Calculated properties

DFT-LDA gives anatase TiO2 with 1 S for O in 16 formula units (stress-free, space group Pm, the ideal anatase cell's axes a ≤ b) (remark: not checked against measurements; functionals give different space groups) a lattice parameter along the a axis of 3.746 angstrom, a lattice parameter b of 3.774 angstrom, a lattice parameter c of 9.522 angstrom, a cell volume per formula unit of 33.65 Å^3 and a largest departure of a unit-cell angle from 90° of 0.4 °.

DFT (PBEsol) predicts that zinc-blende GaN doped with 18.8% Mg on the cation sublattice and compensated by 6.25% vacancies on the N sublattice (stress-free, Ga$_{39}$Mg$_9$N$_{45}$ SQS supercell, one configuration) (remark: not checked against measurements) has a cell parameter a of 4.565 angstrom.

DFT (PBEsol) predicts that AlN:Mg,Ti (8.33 and 8.33 cat%, respectively), layered hexagonal structure with the layers fixed flat (epitaxial constraint: wurtzite-phase (0001), biaxial strain +3%, single quasirandom configuration, Al$_{40}$Mg$_4$Ti$_4$N$_{48}$) (remark: not checked against measurements) has a cell parameter a of 3.250 angstrom and a lattice constant c of 4.269 angstrom.

r²SCAN+rVV10 predicts that GaN:Mg,Si (8.33 and 8.33 cat%, respectively), layered hexagonal structure with the layers fixed flat (epitaxial constraint: wurtzite-phase (0001), biaxial strain 0%, single quasirandom configuration, Ga$_{40}$Mg$_4$Si$_4$N$_{48}$) (remark: not checked against measurements) has a cell parameter a of 3.170 angstrom and a lattice constant c of 4.961 angstrom.